Simulation summary

With ωB97M-V/SMD//B3LYP-D4 with no outer waters, we obtain for [VO(H₃SiO₄)(OH)₂] in aqueous solution (tetrahedral, singlet, ligand bound by 1 O, protonated at O ×3; ligand, in any protonation state: silicate) an intrinsic atomic orbital partial charge on vanadium of 1.52 e, a Σq_IAO over the H₃SiO₄ ligand of -0.40 e, a mean IAO fragment charge per hydroxido ligand of -0.31 e, an IAO partial charge on the oxo oxygen of -0.50 e and a maximum hydrogen IAO charge of 0.431 e.
With ωB97M-V/SMD//B3LYP-D4 with no outer waters, we obtain for [VF₃(H₂O)₃] in aqueous solution (octahedral, triplet) an intrinsic atomic orbital partial charge on vanadium of 1.53 e, a ⟨q_IAO⟩ of the F ligands of -0.66 e, a mean IAO partial charge on the H₂O ligands of 0.15 e, a maximum hydrogen IAO charge of 0.436 e and a V spin population of 1.93.
With ωB97M-V/SMD//B3LYP-D4 with no outer waters, we obtain for the aqueous [VO₂(C₂H₃O₂)(OH)]⁻ ion (tetrahedral, singlet, ligand bound by 1 carboxyl O; ligand, in any protonation state: acetate) an intrinsic atomic orbital partial charge on vanadium of 1.42 e, an intrinsic atomic orbital charge on the acetate ligand of -0.59 e, a mean IAO charge per oxido ligand of -0.70 e, a net charge of the coordinated OH group in the intrinsic atomic orbital basis of -0.43 e and a maximum hydrogen IAO charge of 0.411 e.
Calculations on the aqueous [VOF₃(H₂O)]⁻ ion (distorted trigonal bipyramidal, doublet) with ωB97M-V/SMD//B3LYP-D4 with no outer waters yield an intrinsic atomic orbital partial charge on vanadium of 1.51 e, a ⟨q_IAO⟩ of the F ligands of -0.67 e, an IAO partial charge on the oxo oxygen of -0.67 e, a net charge of the inner-sphere water molecule in the intrinsic atomic orbital basis of 0.16 e, a maximum hydrogen IAO charge of 0.436 e and a V spin population of 1.05.
Calculations on the aqueous [VO₂F(OH)]⁻ ion (tetrahedral, singlet) with ωB97M-V/SMD//B3LYP-D4 with no outer waters yield an intrinsic atomic orbital partial charge on vanadium of 1.47 e, an IAO charge on the F ligand of -0.59 e, a mean IAO charge per oxido ligand of -0.72 e, a net charge of the coordinated OH group in the intrinsic atomic orbital basis of -0.44 e and a maximum hydrogen IAO charge of 0.410 e.
Calculations on the aqueous species VF₅(H₂O)²⁻ (octahedral, triplet) with ωB97M-V/SMD//B3LYP-D4 with no outer waters yield an intrinsic atomic orbital partial charge on vanadium of 1.54 e, a ⟨q_IAO⟩ of the F ligands of -0.73 e, a net charge of the inner-sphere water molecule in the intrinsic atomic orbital basis of 0.11 e, a maximum hydrogen IAO charge of 0.426 e and a V spin population of 1.90.
Calculations on [VF₅(H₂O)] in aqueous solution (octahedral, singlet) with ωB97M-V/SMD//B3LYP-D4 with no outer waters yield an intrinsic atomic orbital partial charge on vanadium of 1.79 e, a ⟨q_IAO⟩ of the F ligands of -0.40 e, a net charge of the inner-sphere water molecule in the intrinsic atomic orbital basis of 0.21 e and a maximum hydrogen IAO charge of 0.450 e.
Calculations on [VO(O₂)(OH)(H₂O)₃] in aqueous solution (distorted pentagonal bipyramidal, singlet, ligand bound by 2 O; ligand, in any protonation state: peroxide) with ωB97M-V/SMD//B3LYP-D4 with no outer waters yield an intrinsic atomic orbital partial charge on vanadium of 1.41 e, a Σq_IAO over the O₂ ligand of -0.85 e, an IAO partial charge on the oxo oxygen of -0.49 e, a net charge of the coordinated OH group in the intrinsic atomic orbital basis of -0.50 e, a mean IAO partial charge on the H₂O ligands of 0.14 e and a maximum hydrogen IAO charge of 0.434 e.
Calculations on aqueous [VO2F2(OH)]²⁻ (trigonal bipyramidal, singlet) with ωB97M-V/SMD//B3LYP-D4 with no outer waters yield an intrinsic atomic orbital partial charge on vanadium of 1.49 e, a ⟨q_IAO⟩ of the F ligands of -0.68 e, a mean IAO charge per oxido ligand of -0.76 e, a net charge of the coordinated OH group in the intrinsic atomic orbital basis of -0.60 e and a maximum hydrogen IAO charge of 0.373 e.
With ωB97M-V/SMD//B3LYP-D4 with no outer waters, we obtain for aqueous [VOCl(H2O)4]⁺ (distorted octahedral, doublet) an intrinsic atomic orbital partial charge on vanadium of 1.36 e, an IAO charge on the Cl ligand of -0.58 e, a mean IAO partial charge on the H₂O ligands of 0.17 e, an IAO partial charge on the oxo oxygen of -0.47 e, a maximum hydrogen IAO charge of 0.448 e and a V spin population of 1.14.
Calculations on the aqueous [VOF₂(OH)(H₂O)]⁻ ion (distorted trigonal bipyramidal, doublet) with ωB97M-V/SMD//B3LYP-D4 with no outer waters yield an intrinsic atomic orbital partial charge on vanadium of 1.48 e, a ⟨q_IAO⟩ of the F ligands of -0.67 e, a net charge of the inner-sphere water molecule in the intrinsic atomic orbital basis of 0.15 e, a net charge of the coordinated OH group in the intrinsic atomic orbital basis of -0.57 e, an IAO partial charge on the oxo oxygen of -0.71 e and a maximum hydrogen IAO charge of 0.434 e.